DFT results

rev-vdW-DF2 run on splitting of adsorbed H2 into 2 hydrogen adatoms on the (211) surface of iridium precovered with 2.2 ethylcyclopentadienyl ligands per square nanometer, slab area 1.82 × 10⁻¹⁴ cm² per cell (remark: not checked against measurements) finished: reaction energy with each species adsorbed separately = -1.19 eV
r2SCAN on r2SCAN+rVV10 geometries run on amorphous SiOCN with 11% H (modelled as Si40O40N18C10H14), reaction Si-C + H2S → Si-SH + H-C of one molecule with one Si-C bond, at one 1.88 Å bond picked as typical, with the attacked Si bonded to 2 O, 1 N and 1 C, and the leaving C to 4 Si at angles of 105°, 111° and 122° to the bond (remark: the same calculation in r2SCAN+rVV10 missed its lab check on reaction energies; the glass is a bond-switching model) finished: ΔrE relative to the infinitely separated molecule and glass, negative if exoergic = 1.11 eV